Computed values

IrIBr$_{2}$ (C2/m); r2SCAN+rVV10; density: 7.02 g/cm³; energy above competing phases: 2 meV/atom; cohesive energy: 3.33 eV/atom